First-principles data

Within LAK on r2SCAN geometries, an O atom (bonded to 2 In and 1 Zn; 3.61 Å from the defect) at interstitial H (charge +1; as a hydroxyl; nearest metals Zn at 2.4 Å, In at 2.5 Å, Zn at 2.5 Å, Ga at 2.6 Å and Zn at 2.7 Å) in a-In–Ga–Zn–O with cation ratio In:Ga:Zn = 3:2:1 (remark: such values missed their lab check; a learned potential made the glass; the sign means little, as η is near 1) is found to have a quadrupole coupling C_Q of ¹⁷O of 4.09 MHz. Within r2SCAN meta-GGA, an O atom (bonded to 3 In and 1 Ga; to 1 In and 2 Ga without the defect; 2.55 Å from the defect) at interstitial H (charge -1; as H on metal; nearest metals Zn at 1.7 Å, Zn at 1.9 Å, In at 2.3 Å, Ga at 2.4 Å and Zn at 3.1 Å) in a-In–Ga–Zn–O with cation ratio In:Ga:Zn = 5:1:3 (remark: such values missed their lab check; a learned potential made the glass; usually not the lowest form at this charge) is found to have a quadrupole coupling C_Q of ¹⁷O of 3.20 MHz and a field-gradient asymmetry η of 0.87.